DFT results

a Ga dangling bond (backed by two As and one O) with Si in place of the Ga near the interface of Al2O3 on cation-terminated In0.5Ga0.5As(001), 0.4 Å into the In0.5Ga0.5As from interface 1, the upper cation-terminated (001) face of In0.5Ga0.5As against Al2O3 by r²SCAN (remark: one site in one model; one charge is only metastable; the same calculation in HSE06 missed its lab check) → energy of the 0/-1 transition level relative to the valence-band edge of In0.5Ga0.5As 2.23 eV